LDA on r²SCAN+rVV10 geometries predicts that a free-standing (-101) film of 12 cation layers cut from monoclinic (P21/c) ZrO2 (bare) (remark: not checked against measurements) has an E_surf (mean of both faces) of 1.52 J m-2, a total energy relative to the bulk m-phase (P21/c) of 279.2 meV per cation and an absolute vacuum-level difference between the two surfaces of 0.00 eV.
r2SCAN gives W on In's site next to Zn on Ga's site in InGaZnO4 (space group P2/m) (with its cations ordered, in its lowest form at each charge) (remark: not checked against measurements) a ΔV_rel (q = +2, E_F = E_V) of 8.5 Å^3, a relaxation volume (charge state +2, electron reservoir at the CBM) of 14.8 Å^3, a dE_f/dε_∥ ((001) biaxial strain, tension positive, charge state +2, E_F = E_VBM) of 146 meV/% and a rate of change of formation energy with axial tensile strain, stress applied along [100] only, charge +2, electron chemical potential at the valence band maximum of -3 meV/%.
LAK + Boltzmann transport with a constant relaxation time gives orthorhombic Ni3Si4Zr2 (space group Cmce) (structure optimized with r2SCAN, axes chosen so that b > c > a) (remark: the same calculation in r2SCAN missed its lab check on Hall coefficients for a constant mean free path; a component's sign depends on the scattering that is assumed; so anisotropic that a polycrystal's value can lie far from the mean) an ordinary low-field Hall coefficient R_H for B ∥ a at 295 K (negative for electrons) of 15.8 ×10⁻¹⁰ m³/C, a low-field Hall coefficient R_0 for H ∥ b at T = 295 K of 3.58 ×10⁻¹⁰ m³/C, a low-field ordinary Hall coefficient R_H at 295 K for B ∥ c of 1.32 ×10⁻¹⁰ m³/C and a low-field ordinary Hall constant at 295 K, averaged over field directions (positive if hole-like) of 6.90 ×10⁻¹⁰ m³/C.
rev-vdW-DF2 predicts that the SiClN(CH3)2 adsorbate on the Si/Ti-terminated Ti5Si3(0001) facet (remark: the program warned about an electronic state; some starts fell apart, so it may be short-lived) has a minimum bond length from adsorbed-species nitrogen to surface titanium of 2.25 Å, a minimum bond length from adsorbed-species silicon to surface titanium of 2.44 Å, a minimum bond length from adsorbed-species chlorine to surface titanium of 2.50 Å, a d_max(C-N) within the adsorbate of 1.49 Å, a length of the N–Si bond in the adsorbed state of 1.85 Å and a length of the Si–Cl bond in the adsorbed state of 2.26 Å.
ωB97M-V//ωB97X-D3(BJ) predicts that gaseous Mn(O2CH)2 (name: bis(formato)manganese) has a contribution of oxygen 2p atomic orbitals to the molecular orbital that loses an electron on vertical ionization of 64 %, a contribution of manganese 3d atomic orbitals to the molecular orbital that loses an electron on vertical ionization of 33 % and a root-mean-square (RMS) radius of the orbital from which the electron is removed in vertical ionization of 1.6 Å.
rev-vdW-DF2 predicts that SiHF adsorbed on the Si-terminated (112) surface of tetragonal WSi2 (remark: this method missed its lab check; the surface itself rearranges) has an E_f [HF(g)/SiH4(g)/H2(g) reference] of -1.74 eV.
r²SCAN+rVV10 gives a free-standing (010) film of 6 cation layers cut from monoclinic (P21/c) Hf0.5Zr0.5O2 (Hf and Zr in alternate planes, in-plane lattice relaxed, with areas as cut, bare) (remark: not checked against measurements; the k-mesh can miss a band edge) an electron affinity (E_vac − bulk E_C), higher-E_vac face of 3.89 eV and a χ (bulk CBM, lower-E_vac side) of 3.86 eV.
r²SCAN-D4/SMD//B3LYP-D4 with no outer waters gives the aqueous conversion of [CoF4(OH)(H2O)]²⁻ (octahedral, singlet) to [CoF4(OH)]²⁻ (trigonal bipyramidal, quintet) (H₂O(l) used to balance the equation) (remark: not checked against measurements) a standard ΔG at 25 °C of -28.5 kJ mol⁻¹.
r²SCAN+rVV10 predicts that S-substitutional As in freestanding ML 1T-HfS2 (remark: a lower bound, as the guest's own compounds aren't counted; not checked against measurements) has a ΔH_f(q = 0), Hf-rich, As referenced to its elemental solid of 0.59 eV and a ΔH_f(q = 0), S-rich, As referenced to its elemental solid of 3.19 eV.
CCSD(T)//ωB97X-D3(BJ) predicts that the gas-phase dissociative ionization e⁻ + GeHMe2 → GeMe2 + H⁺ + 2 e⁻ (remark: not checked against measurements; a structure keeps a stray imaginary mode) has a 0 K thermochemical threshold energy of 15.90 eV.
PBE0-D3(BJ)//ωB97X-D3(BJ) predicts that the gas-phase dissociative ionization e⁻ + TaO(OMe)3 → Ta(OMe)3⁺ + O + 2 e⁻ (remark: not checked against measurements) has a 0 K thermochemical threshold energy of 13.44 eV.
transition-state theory on r²SCAN+rVV10 gives the reaction [C5H7O2]* + Zr(NMe2)4 → NMe2* + [C5H7O2]Zr(NMe2)3* (Zr(NMe2)4 = tetrakis(dimethylamido)zirconium) at a full inhibitor layer of acetylacetone (enol) (bound by Hacac → C5H7O2* + ½ H2; 3.4 per nm²) on clean TiN(100) (1.78 nm² supercell, gas pressure 10 Pa) (remark: not checked against measurements; from a constrained structure, not a true saddle; its electronic state is in doubt; with estimated vibrations) an Arrhenius parameter E_a for the rate constant from the adsorbed state at 250 °C of 3.78 eV, a log10(ν / s⁻¹) of the reaction out of the adsorbed state at 250 °C of 7.4 and a log10[k(250 °C)/s⁻¹] for the adsorbed precursor state reacting of -29.0.
transition-state theory on r²SCAN+rVV10 predicts that the reaction Hf(NMe2)4 → C8H23HfN4* + H* (by C-H scission; Hf(NMe2)4 = tetrakis(dimethylamido)hafnium) at a full inhibitor layer of (dimethylamino)dimethyl(octyl)silane (bound by SiMe2(nOct)(NMe2) → SiC12H28N* + ½ H2; 1.3 per nm²), less one molecule per cell, on clean (111) surface of copper (1.48 nm² supercell, gas pressure 10 Pa) (remark: not checked against measurements; assumes that the H is carried off; with estimated vibrations) has a base-10 logarithm of the per-site net rate in s⁻¹ at 150 °C, assuming no competing reactions of 0.9, a base-10 logarithm of the per-site net rate in s⁻¹ at 250 °C, assuming no competing reactions of -0.2 and a base-10 logarithm of the per-site net rate in s⁻¹ at 350 °C, assuming no competing reactions of -1.0.
ωB97M-V//r²SCAN+rVV10 predicts that NMe3 adsorbed on α-quartz SiO2(0001) with 9.7 geminal silanols per nm² (molecularly adsorbed at 0.70 per nm²) (remark: the same calculation in r2SCAN+rVV10 missed its lab check) has a ΔE_ads (negative means binding) of -0.66 eV.
PBEsol on HSE06 geometries predicts that a N_{O} center in rutile O2Sn (charge +2, spin 1/2, about C1 symmetry, nucleus: Sn with 6 O at 2.04 to 2.09 Å, 4.31 Å from the atom with the most spin) (remark: this charge is never the stable one; the isotropic part lacks core polarization) has an isotropic ¹¹⁹Sn hyperfine coupling constant A_iso of 24.5 MHz and an A_dip(¹¹⁹Sn) (A∥ = A_iso + 2A_dip) of 0.52 MHz.
ωB97M-V//ωB97X-D3(BJ) gives the gas-phase dissociation GeMe3(OMe)⁺ → GeMe3⁺ + OCH3 (remark: not checked against measurements) a dissociation energy at 0 K of 1.33 eV.
r²SCAN + defect scattering theory predicts that Mg on Si's site in CoSi (space group P213) (remark: not checked against measurements; only the initial slope, as a whole at.% may add far less; may not be converged with the cell's size) has a specific residual resistivity (dilute limit) of 310 μΩ cm per at.%.
DD-RSH-CAM gives a Ti_{i} center in Si (remark: a lower state may be missing; a less sure level; less sure for a partly filled d or f shell; a charge may not be stable; this method missed its lab check) a (+2/+1) CTL above the VBM of 0.16 eV and a (+2/+1) CTL below the CBM of 0.93 eV. Measurements on Si (Fd-3m) find a defect level above the valence band of 0.28 eV (for Ti, double donor, interstitial).
RPBE//r²SCAN+rVV10 gives the reaction Sn(hfac)4* → Sn vacancy + Sn(hfac)4(g) at a top Sn atom (originally bonded to 6 F) on SnF4 surface with (001) orientation (1.65 nm² surface cell) (remark: not checked against measurements; a state may be metastable) a desorption energy (E_des) of the etch product of -1.59 eV.
PBE0-D3(BJ)/SMD//B3LYP-D4 predicts that the aqueous-phase reaction of HF with SiHF2-SiH3 (Si cluster model) that breaks the Si-Si bond (with 3 extra explicit water molecules and 1 M etchant, via an associative route) (remark: this method missed its lab check; the change with temperature is unreliable) has a log10 of the per-bond transition state theory rate in s⁻¹ at 80 °C in 1 M etchant of 0.1.
transition-state theory on optB88-vdW//r²SCAN+rVV10 predicts that bis(ethylcyclopentadienyl)ruthenium adsorbed on a full inhibitor layer of pivalic acid (bound by tBuCOOH → C5H9O2* + ½ H2; 3.8 per nm²), less one molecule per cell, on clean (0001) surface of ruthenium (1.57 nm² supercell) (remark: not checked against measurements; the inhibitors move aside, over an unknown barrier; with estimated vibrations) has a log10 of the molecular desorption rate constant in s⁻¹ at 150 °C of 9.9, a log10 of the molecular desorption rate constant in s⁻¹ at 250 °C of 11.6 and a log10 of the molecular desorption rate constant in s⁻¹ at 350 °C of 12.6.
r²SCAN ΔSCF on HSE06+D3(BJ) geometries gives a Se atom (bonded to 3 W at 2.52 Å; 1.6 Å into the monolayer WSe2 from the interface) in a stack of h-BN on monolayer WSe2 (remark: atoms' shifts narrowly missed their lab check; one small model of the interface) a core-level Se 3d binding-energy shift (relative to the mean line inside the monolayer WSe2) of 0.00 eV.
ωB97M-V/SMD//B3LYP-D4 predicts that the first transition state in the aqueous oxidation of the Si-Ge bond of SiH2(GeH3)-GeH3 (a cluster model of SiGe) by H2O2 with F⁻ (3 further explicit waters, etchant at 1 mol/L, its parts already together, multistep oxidation; at this point: Si-O forms and H transfer) has a Wiberg bond index of the Si–Ge bond to the leaving group of 0.84, a partial charge on the central Si from IAO population analysis of 0.46 e, an IAO-derived partial atomic charge on the Ge being displaced of 0.08 e and a Wiberg bond index of the forming Si–O bond of 0.23.
r²SCAN+rVV10 gives an inhibitor layer of butyl(dimethylamino)dimethylsilane (bound by SiMe2(nBu)(NMe2) → SiC8H20N* + ½ H2) on bare Mo(110) (1.54 nm² cell, 0.7 molecules per nm²) a van der Waals surface coverage of 0.38, a maximum opening diameter of 7.3 Å and a mean top-atom height of the adsorbed molecules above the surface of 5.4 Å.